Calculated properties

According to DFT-LDA, Sc3Ga2AlN6 (No. 8) (remark: doubtful: it includes the strain energy of another functional's geometry) has a formation energy of -1.69 eV per atom.